Computed values

r²SCAN run on an N dangling bond (backed by three Ga) near the interface of Al2SiO5 on GaN(0001), 1.1 Å into the GaN from interface 2, the N face, (000-1), of GaN against Al2SiO5, total charge 0, reaction: N-H + H′2 → N-H′ + HH′ (remark: one path at one site in one model; not checked against measurements) finished: ETS − EIS = 1.53 eV, reverse reaction barrier = 1.53 eV, energy of reaction (final minus initial state) = 0.00 eV
r²SCAN+rVV10 run on silicon dangling bond with three carbon back bonds near the interface between SiO₂ and the polar surfaces of 4H-SiC, 0.8 Å into the 4H-SiC from interface 1, the Si face, (0001), of 4H-SiC against SiO2, total charge 0, reaction: among the atoms of Si-H + H2S, a step that breaks Si-H and S-H and forms Si-H, Si-S and O-H (remark: one path at one site in one model; a more direct path may be much lower; not checked against measurements) finished: ETS − EIS = 1.40 eV, reverse reaction barrier = 0.44 eV
HISS run on oxygen vacancy near the interface of silicon (001) with HfO₂, 1.0 Å into the amorphous HfO2 from interface 2, the lower (001) face of Si against HfO2, total charge +1, reaction: H in the O vacancy → the vacancy + H on a nearby anion (remark: one path at one site in one model; not checked against measurements) finished: ETS − EIS = 1.70 eV, reverse reaction barrier = 0.87 eV, energy of reaction (final minus initial state) = 0.83 eV
r²SCAN run on N dangling bond (backed by two Si) near the interface of Si₃N₄ on the polar faces of Al₀.₂₅Ga₀.₇₅N, 4.8 Å into the amorphous Si3N4 from interface 2, the N face, (000-1), of Al0.25Ga0.75N against Si3N4, total charge 0, reaction: N-H → bare N + H on a nearby anion (remark: one path at one site in one model; not checked against measurements) finished: ETS − EIS = 0.15 eV, reverse reaction barrier = 0.34 eV, energy of reaction (final minus initial state) = -0.19 eV
HSE06 run on an O vacancy near the interface of GeO2 on Ge(001), 5.1 Å into the amorphous GeO2 from interface 2, total charge 0, reaction: Ge-Ge + HF → Ge-F + H-Ge (remark: one path at one site in one model; may include a change elsewhere in the stack; not checked against measurements) finished: ETS − EIS = 1.10 eV, reverse reaction barrier = 1.98 eV, energy of reaction (final minus initial state) = -0.89 eV
HISS run on regular O atom near the interface of Al2O3 on As-terminated In0.5Ga0.5As(001), 1.5 Å into the amorphous Al2O3 from interface 1, the upper As-terminated (001) face of In0.5Ga0.5As against Al2O3, total charge +1, reaction: H in a bond of the channel → H on the interface's O (remark: one path at one site in one model; an end point may not be fully relaxed; more than one step, with one saddle converged; the path dips below its start; the reactants have a lower arrangement; not checked against measurements) finished: ETS − EIS = 0.51 eV
HISS run on Si dangling bond with mixed back-bonding (two O, one Si) near SiO₂-covered Si(001), model 2, 0.9 Å into the amorphous SiO2 from interface 1, total charge 0, reaction: Si-H + NH3 → Si-NH2 + H2 (remark: one path at one site in one model; not checked against measurements) finished: ETS − EIS = 1.47 eV, reverse reaction barrier = 0.98 eV, energy of reaction (final minus initial state) = 0.49 eV
HSE06 run on an N vacancy near the interface of SiO2 on GaN(1-100), 1.7 Å into the GaN from interface 1, total charge +1, reaction: the N vacancy + H2 → 2 H on its cations (remark: one path at one site in one model; may include a change elsewhere in the stack; not checked against measurements) finished: ETS − EIS = 0.09 eV, reverse reaction barrier = 1.55 eV, energy of reaction (final minus initial state) = -1.46 eV